DFT results

[r2SCAN-D4//ωB97X-D3(BJ)] gas-phase dissociative ionization e⁻ + TaCl3(NMe2) → TaCl2(NMe2) + Cl⁺ + 2 e⁻ (remark: not checked against measurements; a ground state's spin is unsure): thermochemical threshold E_th(0 K) = 17.70 eV
[ωB97M-V//ωB97X-D3(BJ)] the gas-phase ion-pair formation e⁻ + InCl3(AsH3) → InCl2(AsH3)⁺ + Cl⁻ + e⁻ (remark: not checked against measurements): thermochemical threshold E_th(0 K) = 7.35 eV
[PBE0-D3(BJ)//ωB97X-D3(BJ)] the gas-phase dissociative ionization e⁻ + i-C3F7I → CF3CFICF2 + F⁺ + 2 e⁻, parent molecule: heptafluoro-2-iodopropane: thermochemical threshold E_th(0 K) = 22.39 eV
[PBE0-D3(BJ)//ωB97X-D3(BJ)] gas-phase dissociative ionization e⁻ + SnMe(SiH3) → SnMe⁺ + SiH3 + 2 e⁻ (remark: not checked against measurements): thermochemical threshold E_th(0 K) = 8.95 eV